Within DFT-HSE06, BiScO3 [#161] is found to have a computed band gap of 4.3 eV.